| Compound | Space group | System | Functional | γ_surf [J/m2] |
|---|---|---|---|---|
| rhodium platinum germanide (RhPtGe₂) | Pmn2₁ | (101) facet | DFT (r2SCAN) | 1.38 |